Computed values

## 6H-SiC (P63mc), started as P63mc
SevenNet-0 (machine-learned potential) results
energy relative to the R3m structure: -663.2 meV/atom